Computed values

ScAg<sub>3</sub>As<sub>2</sub>O<sub>8</sub> (C2/m, monoclinic) (uniaxial ε_[010] = +3%, ε<sub>⊥</sub> = 0) was studied in r2SCAN+D3(BJ)-ATM+SOC, where its ΔE vs. the undeformed cell equals 5.739 meV/atom and its uniaxial stress σ (positive in tension) equals 4.521 GPa.

Within PBEsol+DMFT, La<sub>2</sub>Pd<sub>2</sub>PNO<sub>2</sub> (P4mm, tetragonal) is found to have a calculated band gap of 0.0 eV.

CsCd4Bi3 (P4/mmm) was studied in TASK, where its mean density of states in a window of roughly ±0.2 eV centred on E<sub>F</sub> equals 0.095 states/eV per atom.

Within r2SCAN, CdGeBi2 (I-42d) is found to have a mean density of states in a window of roughly ±0.2 eV centred on E<sub>F</sub> of 0.071 states/eV per atom.